First-principles data

At the TPSS level, ZrAlC2 (P4/mmm) shows a density of states within about 0.2 eV of the Fermi level of 0.610 states/eV per atom and a mean Fermi velocity of 4.373 10⁵ m/s.
According to PBEsol, AlNi$_{3}$C (Pm-3m, cubic) has a computed band gap of 0.00 eV.